Q: What does r²SCAN give for Ga₂Ca₂Sr (P4/mbm)?
A: The average volume per atom is 30.0 Å³ per atom.

Q: What does r²SCAN give for Ca2TmBiO6 (R3)?
A: The average volume per atom is 14.0 Å³ per atom.